Calculated properties

crystal  symmetry  case  method  remark  principal ²⁹Si hyperfine value (smallest in size) [MHz]  principal ²⁹Si hyperfine value (middle in size) [MHz]  principal ²⁹Si hyperfine value (largest in size) [MHz]
diamond cubic Si  Fd-3m  gold at a substitutional site adjacent to tin at a substitutional site, charge +1, spin 1, about C3v symmetry, nucleus: Si with 4 Si at 2.34 to 2.36 Å, 3.91 Å from the atom with the most spin, mean of 6 alike  hybrid DFT (HSE06)  the ground state is unsure; the isotropic part lacks core polarization  -0.60  -0.86  -6.87
4H-SiC  P63mc  aluminum dopant on a silicon site adjacent to a beryllium dopant on a silicon site, 4H polytype, charge 0, spin 1/2, on the hexagonal site of Si and the quasi-cubic site of Si, about Cs symmetry, nucleus: Si with 4 C at 1.87 to 1.90 Å, 1.87 Å from the atom with the most spin, mean of 2 alike, the higher in isotropic coupling's size of 2 such  hybrid DFT (HSE06)  the ground state is unsure; may be spin-contaminated; the isotropic part lacks core polarization  19.1  19.9  21.0
beta-Si3N4  P63/m  C on Si's site next to Ti on Si's site, charge +1, spin 1/2, about C1 symmetry, nucleus: Si with 4 N at 1.72 to 1.73 Å, 1.72 Å from the atom with the most spin, the higher in isotropic coupling's size of 2 such  hybrid DFT (HSE06)  the isotropic part lacks core polarization  31.1  31.9  33.1